Computed values

compound & functional & remark & standard deviation over sites of the occupied Kohn-Sham defect level, charge -1 [eV] \\
\hline
H_O (one H on an O site) in amorphous In-Ga-Sn oxide with In:Ga:Sn = 4:1:1 & HISS & a learned potential made the glass; not checked against measurements; leaves out levels buried in the valence band; some of its traps are shallow in r2SCAN, and may ionise in a larger cell & 0.38 \\